Computed values

[r2SCAN+rVV10] n-decane (C₁₀H₂₂): elastic constant C11 = 17.6 GPa, elastic constant C12 = 3.0 GPa, elastic constant C13 = 6.8 GPa, elastic constant C22 = 17.6 GPa, elastic constant C23 = 5.4 GPa, elastic constant C33 = 34.5 GPa
[r²SCAN] monoclinic Sc₂WMoC₃ (space group #8): elastic constant C44 = 133 GPa, elastic constant C55 = 119 GPa, elastic constant C66 = 138 GPa, elastic constant C15 = 73.2 GPa, elastic constant C25 = 22.3 GPa, elastic constant C35 = 64.2 GPa
[r2SCAN+U] monoclinic SrW₂O₆ (space group #12): elastic constant C46 = 19.4 GPa
[r²SCAN] L12 Pd₃Sn: elastic constant C11 = 230 GPa, elastic constant C12 = 136 GPa, elastic constant C44 = 73.8 GPa
[r2SCAN+rVV10] monoclinic C₆H₈FeN₈O₂S₂ (space group #15): elastic constant C44 = 8.9 GPa, elastic constant C55 = 11.7 GPa, elastic constant C66 = 16.5 GPa, elastic constant C15 = 3.0 GPa, elastic constant C25 = -0.4 GPa, elastic constant C35 = 3.5 GPa
[r²SCAN] orthorhombic ordered Mg₀.₇₅Zn₀.₂₅O (space group #47): elastic constant C44 = 138 GPa, elastic constant C55 = 83.9 GPa, elastic constant C66 = 140 GPa
[r²SCAN] tetragonal VGaAl₂ (space group #119): elastic constant C11 = 252 GPa, elastic constant C12 = 97.0 GPa, elastic constant C13 = 54.3 GPa, elastic constant C33 = 281 GPa, elastic constant C44 = 107 GPa, elastic constant C66 = 136 GPa
[r²SCAN] tetragonal LaCo₂B₂N (space group #139): elastic constant C11 = 312 GPa, elastic constant C12 = 168 GPa, elastic constant C13 = 152 GPa, elastic constant C33 = 284 GPa, elastic constant C44 = 82.9 GPa, elastic constant C66 = 158 GPa
[r2SCAN+rVV10] monoclinic C₁₀H₁₀N₄O₂ (space group #15): elastic constant C44 = 12.7 GPa, elastic constant C55 = 6.6 GPa, elastic constant C66 = 6.4 GPa, elastic constant C15 = 0.5 GPa, elastic constant C25 = 4.0 GPa, elastic constant C35 = 6.9 GPa
[r2SCAN+rVV10] triclinic C₄H₁₆Br₃CeO₄ (space group #2): elastic constant C44 = 6.7 GPa, elastic constant C55 = 7.2 GPa, elastic constant C66 = 7.1 GPa, elastic constant C14 = 1.5 GPa, elastic constant C15 = -4.2 GPa, elastic constant C16 = 1.7 GPa
[r²SCAN] FeCo3 (space group Immm): elastic constant C11 = 293 GPa, elastic constant C12 = 153 GPa, elastic constant C13 = 159 GPa, elastic constant C22 = 377 GPa, elastic constant C23 = 72.9 GPa, elastic constant C33 = 378 GPa
[r2SCAN+rVV10] rhombohedral La₈GeSb₃Te₄ (space group #166): elastic constant C11 = 101 GPa, elastic constant C12 = 30.7 GPa, elastic constant C13 = 45.1 GPa, elastic constant C33 = 82.8 GPa, elastic constant C44 = 49.3 GPa, elastic constant C14 = -21.2 GPa
[r2SCAN+rVV10] La6SbAs3P2 (space group C2/m): elastic constant C44 = 67.9 GPa, elastic constant C55 = 36.9 GPa, elastic constant C66 = 33.0 GPa, elastic constant C15 = 16.0 GPa, elastic constant C25 = -8.5 GPa, elastic constant C35 = -7.2 GPa
[r2SCAN+rVV10] orthorhombic KNa₄GeAs₃ (space group #62): elastic constant C44 = 9.5 GPa, elastic constant C55 = 17.6 GPa, elastic constant C66 = 6.9 GPa
[r²SCAN] hexagonal LaNi₃Pd₂ (space group #191): elastic constant C11 = 205 GPa, elastic constant C12 = 116 GPa, elastic constant C13 = 88.5 GPa, elastic constant C33 = 237 GPa, elastic constant C44 = 53.0 GPa
[r2SCAN+rVV10] triclinic ZnAl₂TeSe₃ (space group #1): elastic constant C44 = 37.5 GPa, elastic constant C55 = 37.4 GPa, elastic constant C66 = 36.0 GPa, elastic constant C14 = 0.6 GPa, elastic constant C15 = -4.1 GPa, elastic constant C16 = 3.3 GPa
[r2SCAN+U] monoclinic LiCrW₂O₈ (space group #15): elastic constant C11 = 205 GPa, elastic constant C12 = 86.4 GPa, elastic constant C13 = 81.8 GPa, elastic constant C22 = 208 GPa, elastic constant C23 = 81.4 GPa, elastic constant C33 = 277 GPa
[r2SCAN+rVV10] triclinic CaPO₃F·2H₂O (space group #2): elastic constant C45 = 2.0 GPa, elastic constant C46 = 1.4 GPa, elastic constant C56 = -3.5 GPa
[r²SCAN] orthorhombic CrFeB₃ (space group #63): elastic constant C11 = 400 GPa, elastic constant C12 = 85.9 GPa, elastic constant C13 = 136 GPa, elastic constant C22 = 578 GPa, elastic constant C23 = 127 GPa, elastic constant C33 = 560 GPa
[r²SCAN] LaMg2Zn2In2 (space group R-3m): elastic constant C11 = 117 GPa, elastic constant C12 = 31.5 GPa, elastic constant C13 = 29.5 GPa, elastic constant C33 = 90.7 GPa, elastic constant C44 = 39.1 GPa, elastic constant C14 = -1.0 GPa
[r²SCAN] Sc3SiTe2 (space group C2/m): elastic constant C11 = 127 GPa, elastic constant C12 = 36.4 GPa, elastic constant C13 = 46.3 GPa, elastic constant C22 = 128 GPa, elastic constant C23 = 46.0 GPa, elastic constant C33 = 116 GPa
[r²SCAN] kyawthuite (bismuth antimonate) (space group #15): elastic constant C46 = -21.1 GPa
[r²SCAN] Sr5Ga5Si (space group P-6m2): elastic constant C11 = 68.1 GPa, elastic constant C12 = 28.0 GPa, elastic constant C13 = 24.1 GPa, elastic constant C33 = 80.9 GPa, elastic constant C44 = 25.3 GPa
[r²SCAN] orthorhombic Hf₂N₂Se (space group #71): elastic constant C11 = 270 GPa, elastic constant C12 = 96.4 GPa, elastic constant C13 = 71.6 GPa, elastic constant C22 = 270 GPa, elastic constant C23 = 79.2 GPa, elastic constant C33 = 201 GPa